Calculated properties

We ran r²SCAN+rVV10 on SiH3(NMe2) adsorbed on AlN(0001), with OH on three in four of the top Al atoms and H2O on the rest (coverage 1.00 per nm², intact) (remark: the slab has an unscreened polarization field; the surface is metastable, as it has a lower form; at best metastable, as a reacted form is lower in r2SCAN+rVV10) and found that its surface deformation energy is 0.56 eV, its E(adsorbate in adsorbed geometry) − E(relaxed free adsorbate) is 0.12 eV, its interaction term of the adsorption energy, with adsorbate and surface in their deformed geometries is -1.27 eV and its nonlocal correlation contribution to the adsorption energy (dispersion) is -0.32 eV.

When interstitial Na at the core of the pure-edge Lomer dislocation with Si core atoms in cubic SiC [F-43m] (Burgers vector 1/2⟨110⟩, line along ⟨110⟩, glide plane (001), core structure: 5/7 ring, one defect per 12.3 Å of line) is calculated with HSE06 on r²SCAN geometries (remark: not checked against measurements; the crystal between the cell's cores is strongly sheared), the stable q (core site, E_F − E_V = E_g/2) is 1 e and the thermodynamically stable defect charge state in bulk, midgap Fermi level is 1 e.